First-principles data

r2SCAN gives La2ThAl3 [Cmcm] a volume of 28.9 Å³ per atom.
PBE predicts that HfTiMn4Rh6 [C2/m] has a magnetic moment of 1.50 μB per atom.
r2SCAN gives NbMn [Pm-3m] a magnetic moment of 0.00 μB per atom.
G0W0@r²SCAN gives NaPF6 [Fm-3m] (start: r²SCAN) a least direct gap by G0W0 from r2SCAN of 13.48 eV and an excess of the least direct gap over the band gap by G0W0 from r2SCAN of 0.00 eV.
PBE with spin-orbit coupling, by independent particles and with the shift to HSE06's gap, at long wavelengths predicts that Cs2PtI6 [Fm-3m] (gap: HSE06, wavelength: 589, thickness: 500) has a long-wave refractive index by independent particles with spin-orbit coupling of 2.51 and a long-wave birefringence by independent particles with spin-orbit coupling of 0.000.
r2SCAN predicts that Ca2Mn3Sb2O12 [R3] has a volume of 12.0 Å³ per atom.
r²SCAN+U+rVV10 predicts that MnAl2O4 spinel has a density of 4.18 g/cm³ and an energy above competing phases of -27 meV/atom. Experimentally, it has a density of 4.12 g/cm³ (spinel, powder, 293 K, pycnometry).
r²SCAN+rVV10 predicts that Li5PrZnSb3 [R3m] has a formation energy of -0.73 eV per atom.
r2SCAN predicts that BaCaTc2O6 [P-62c] has a magnetic moment of 0.00 μB per atom.
r2SCAN predicts that Ca5Cu2S4 [R-3m] has a density of 3.09 g/cm³, an energy above competing phases of 51 meV/atom, a cohesive energy of 4.50 eV/atom and a states at Fermi level of 0.20 per eV per atom.
PBE gives CrB-type ScSi (non-spin-polarized) a bulk modulus of 102 GPa.
r2SCAN gives LuMgNi4 [F-43m] a formation energy of -0.37 eV per atom.